HSE06 on r2SCAN geometries (VASP) run on SiC in P6_3mc, substitutional Si on the C site at the (6,2) double Shockley stacking fault on the (0001) plane, 4H polytype, Zhdanov numbers counted towards the Si face, charge 0 (remark: not checked against measurements) finished: E_seg (site nearest the SF plane vs. bulk k site, negative = bound) = 0.025 eV, segregation energy E_seg from the bulk cubic (k) site to the most favourable site near the fault (negative for binding) = 0.016 eV
PBE0-D3(BJ)//ωB97X-D3(BJ) run on gaseous RuF(CO)⁺, triplet, cation of: carbonylfluororuthenium (remark: a ground state's spin is unsure) finished: change in electronic energy from triplet to quintet = 0.14 eV
RPBE + transition-state theory with r2SCAN vibrations run on Ni2Al3 in P-3m1, Ni-Al divacancy (remark: the same calculation in r2SCAN missed its lab check on diffusion in compounds; a lower path may exist) finished: log10 D_defect (cm²/s) at 300 °C, in-plane (⊥ c) = -13.1
ωB97X-D3(BJ) run on gaseous Ge(SH)3⁺, singlet, cation of: tris(sulfanyl)germanium finished: germanium–sulfur distance (centre to ligand) = 2.124 Å, angle between two Ge–S bonds = 120 °